First-principles data

HSE06 + SOC gives electron transport in monoclinic BeS₂Zn in Cm, No. 8 a Seebeck coefficient at 600 K (doping 1e+18 per cm³) of -573 μV/K, a Seebeck coefficient at 600 K (doping 1e+19 per cm³) of -376 μV/K, a Seebeck coefficient at 600 K (doping 1e+20 per cm³) of -192 μV/K and a Seebeck coefficient at 600 K (doping 1e+21 per cm³) of -58 μV/K. HSE06 gives hexagonal AgSnTm in P6₃mc, No. 186 a undoped Seebeck coefficient with scattering by density of states (300 K) of 4 μV/K, a undoped Seebeck coefficient with scattering by density of states (600 K) of 8 μV/K and a undoped Seebeck coefficient with scattering by density of states (900 K) of 10 μV/K.